{"formula": "W4RhAl5", "sg": "P4/m, No. 83", "case": "in the unit cell of Ru4RhAl5", "xc": "LDA", "density of states within about 0.2 eV of the Fermi level [states/eV per atom]": 0.571}
{"formula": "W2MoGeC4", "sg": "P3m1, No. 156", "case": "-0.5% isotropic strain within the (11-20) plane", "xc": "r2SCAN+rVV10", "density of states within about 0.2 eV of the Fermi level [states/eV per atom]": 0.480, "energy relative to the unstrained cell [meV/atom]": 0.684, "mean in-plane stress, positive in tension [GPa]": -1.788}
{"formula": "BaPdCuGa", "sg": "R3m, No. 160", "xc": "HSE06", "density of states within about 0.2 eV of the Fermi level [states/eV per atom]": 0.542, "mean Fermi velocity [10⁵ m/s]": 5.942}
{"formula": "WNi6In", "sg": "P4/mmm", "xc": "LDA", "density of states within about 0.2 eV of the Fermi level [states/eV per atom]": 0.815}
{"formula": "CaIrGaMg", "sg": "R3m, No. 160", "xc": "r²SCAN", "density of states within about 0.2 eV of the Fermi level [states/eV per atom]": 0.601, "mean Fermi velocity [10⁵ m/s]": 4.421, "Drude plasma energy (mean over directions) [eV]": 4.462, "Drude plasma energy (in the basal plane) [eV]": 5.178, "Drude plasma energy (along c) [eV]": 2.468, "resistivity times mean free path, ρλ (mean over directions) [10⁻¹⁶ Ω m²]": 14.44}
{"formula": "Pd5Al", "sg": "C2/m, No. 12", "case": "in the unit cell of Pd5Sn", "xc": "r2SCAN-L", "density of states within about 0.2 eV of the Fermi level [states/eV per atom]": 0.867}
{"formula": "SrCuSn", "sg": "P6_3/mmc, No. 194", "xc": "HSE06", "density of states within about 0.2 eV of the Fermi level [states/eV per atom]": 0.544}
{"formula": "W4ZnGeC2", "sg": "P-6m2, No. 187", "xc": "rSCAN", "density of states within about 0.2 eV of the Fermi level [states/eV per atom]": 0.407}
{"formula": "β-gold monoselenide", "xc": "rev-vdW-DF2", "density of states within about 0.2 eV of the Fermi level [states/eV per atom]": 0.085}
{"formula": "Sc3RhZn2", "sg": "P4/mmm, No. 123", "xc": "r²SCAN", "density of states within about 0.2 eV of the Fermi level [states/eV per atom]": 0.656}
{"formula": "Y3PdAg2", "sg": "P4/mmm", "case": "on the lattice of Sc3PdAg2", "xc": "r²SCAN", "density of states within about 0.2 eV of the Fermi level [states/eV per atom]": 0.643, "Drude plasma energy (mean over directions) [eV]": 5.600, "Drude plasma energy (in the basal plane) [eV]": 5.858, "Drude plasma energy (along c) [eV]": 5.047, "resistivity times mean free path, ρλ (mean over directions) [10⁻¹⁶ Ω m²]": 9.992, "resistivity times mean free path, ρλ (in the basal plane) [10⁻¹⁶ Ω m²]": 9.246}
{"formula": "MnIn", "sg": "P4/mmm, No. 123", "xc": "PBEsol+SOC", "density of states within about 0.2 eV of the Fermi level [states/eV per atom]": 0.642, "largest spin moment on one atom [μB]": 2.794, "largest orbital moment on one atom, in size [μB]": 0.017}